Calculated properties

H-free amorphous silicon oxycarbide with 9 at.% C (Si42C10O64 model), reaction Si-C + H2S → Si-SH + H-C of one molecule with one Si-C bond, at one 1.94 Å bond picked for a low transition state, with the attacked Si bonded to 3 O and 1 C, and the leaving C to 4 Si at angles of 106°, 110° and 114° to the bond, at the transition state by r²SCAN+rVV10 (remark: the glass is a bond-switching model) => imaginary frequency (rest of the glass fixed) 493 cm^-1, distance between the attacked Si and the leaving C 3.14 Å, internuclear distance r between the attacked silicon and the sulfur of the attacking molecule 2.23 Å, S(molecule)–H(transferred) distance 1.40 Å, separation between the departing carbon and the hydrogen being transferred 2.01 Å